Calculated properties

FrRb<sub>4</sub>F<sub>5</sub> in C2/m / r2SCAN+SOC / spin-orbit-induced spin splitting in the valence band 0.00 meV / valence-band spin-splitting constant 0.00 eV Å / magnitude of the conduction-band spin splitting 0.00 meV / k-linear conduction-band spin-splitting coefficient 0.00 eV Å